Simulation summary

Q: What does r2SCAN with HSE06's shift give for melt-quenched amorphous GaInZnOx (Ga:In:Zn = 54:26:20) (remark: a learned potential made the glass)?
A: The RI at 633 nm is 1.985.

Q: What does r2SCAN with HSE06's shift give for amorphous In47Ga25Sn20Al8 oxide (remark: a learned potential made the glass)?
A: The RI at 633 nm is 2.024.

Q: What does r2SCAN with HSE06's shift give for melt-quenched amorphous Si0.52P0.26La0.12Ca0.1O1.97 (remark: a learned potential made the glass)?
A: The RI at 633 nm is 1.572.

Q: What does r2SCAN with HSE06's shift give for melt-quenched amorphous InZnGaOx (In:Zn:Ga = 63:32:5) (remark: a learned potential made the glass)?
A: The RI at 633 nm is 2.145.

Task: estimate the r2SCAN with HSE06's shift result for melt-quenched amorphous Ga0.42Si0.29Zn0.29O1.5 (remark: a learned potential made the glass).
Answer: RI at 633 nm 1.756

Q: What does r2SCAN with HSE06's shift give for amorphous In82Si18 oxide (remark: a learned potential made the glass)?
A: The RI at 633 nm is 2.001.

Task: estimate the r2SCAN with HSE06's shift result for melt-quenched amorphous Sn0.33Zn0.3Al0.23Hf0.14O1.58 (remark: a learned potential made the glass).
Answer: RI at 633 nm 1.961

Q: What does r2SCAN with HSE06's shift give for melt-quenched amorphous In0.7Al0.16Ga0.14Ox (remark: a learned potential made the glass)?
A: The RI at 633 nm is 2.024.

Q: What does r2SCAN with HSE06's shift give for melt-quenched amorphous silicon lanthanum yttrium oxynitride (Si0.57La0.37Y0.06O1.32N0.31) (remark: a learned potential made the glass)?
A: The RI at 633 nm is 1.858.

Q: What does r2SCAN with HSE06's shift give for melt-quenched amorphous Sn0.49Zn0.26Al0.18In0.07O1.62 (remark: a learned potential made the glass)?
A: The RI at 633 nm is 2.006.

Task: estimate the r2SCAN with HSE06's shift result for melt-quenched amorphous Sn0.39Ga0.22Zn0.22Al0.17O1.58 (remark: a learned potential made the glass).
Answer: RI at 633 nm 1.952

Task: estimate the r2SCAN with HSE06's shift result for amorphous Zn65In22Al13 oxide (remark: a learned potential made the glass).
Answer: RI at 633 nm 2.018